Simulation summary

ScTaO4 (scandium orthotantalate) [I4_1md, no. 109] | r2SCAN | electronic contribution to the dielectric constant: 4.78 | frequency of the lowest-lying optic mode at the zone centre: 99 1/cm | highest zone-centre vibrational frequency including the LO shift: 846 1/cm | average frequency ω_avg of the polar lattice vibrations: 195 1/cm
Ca2ErO6Ta [R3, no. 146] | r2SCAN | electronic contribution to the dielectric constant: 3.75 | frequency of the lowest-lying optic mode at the zone centre: 122 1/cm | highest zone-centre vibrational frequency including the LO shift: 742 1/cm
CaMgO6TaY [Pc, no. 7] | r2SCAN | electronic contribution to the dielectric constant: 4.00 | frequency of the lowest-lying optic mode at the zone centre: 86 1/cm | highest zone-centre vibrational frequency including the LO shift: 775 1/cm
BiO5Tc [P-1, no. 2] | r2SCAN | electronic contribution to the dielectric constant: 3.93
orthorhombic perovskite neodymium indium oxide | r2SCAN | electronic contribution to the dielectric constant: 4.40 | frequency of the lowest-lying optic mode at the zone centre: 66 1/cm | highest zone-centre vibrational frequency including the LO shift: 625 1/cm
Al6O24Pb2Si6Sn [P-3, no. 147] | r2SCAN | electronic contribution to the dielectric constant: 2.92 | frequency of the lowest-lying optic mode at the zone centre: 46 1/cm | highest zone-centre vibrational frequency including the LO shift: 1267 1/cm
Ca3HfO7Zr [P2_1, no. 4] | r2SCAN | electronic contribution to the dielectric constant: 3.93 | frequency of the lowest-lying optic mode at the zone centre: 85 1/cm | highest zone-centre vibrational frequency including the LO shift: 763 1/cm
AgTaO3 (silver tantalate) [R-3c, no. 167] | r2SCAN | electronic contribution to the dielectric constant: 5.91 | frequency of the lowest-lying optic mode at the zone centre: 52 1/cm | highest zone-centre vibrational frequency including the LO shift: 927 1/cm
Gd2MgHfO6 [Ibca] | HSE06, on the structure from r2SCAN | electronic contribution to the dielectric constant: 3.65
O5SrTi2 [Cmcm, no. 63] | r2SCAN | electronic contribution to the dielectric constant: 4.22 | frequency of the lowest-lying optic mode at the zone centre: 57 1/cm | highest zone-centre vibrational frequency including the LO shift: 892 1/cm
O6Sc2W [P2/c, no. 13] | r2SCAN | electronic contribution to the dielectric constant: 5.16 | frequency of the lowest-lying optic mode at the zone centre: 83 1/cm | highest zone-centre vibrational frequency including the LO shift: 872 1/cm
Li15MnNO7 [Pm, no. 6] | HSE06, on the structure from r2SCAN | electronic contribution to the dielectric constant: 3.23
palmierite-type Ba3Nb2O8 | r2SCAN | electronic contribution to the dielectric constant: 3.56 | frequency of the lowest-lying optic mode at the zone centre: -47 1/cm | highest zone-centre vibrational frequency including the LO shift: 873 1/cm
SrTa2O6 [Pbcn] | HSE06 | electronic contribution to the dielectric constant: 3.73 | frequency of the lowest-lying optic mode at the zone centre: 46 1/cm | highest zone-centre vibrational frequency including the LO shift: 925 1/cm
Ba2GaO6Ta [Fm-3m, no. 225] | r2SCAN | electronic contribution to the dielectric constant: 4.49 | frequency of the lowest-lying optic mode at the zone centre: 132 1/cm | highest zone-centre vibrational frequency including the LO shift: 789 1/cm
Sc2TiO5 [Cmcm] | HSE06 | electronic contribution to the dielectric constant: 4.06 | frequency of the lowest-lying optic mode at the zone centre: 103 1/cm | highest zone-centre vibrational frequency including the LO shift: 878 1/cm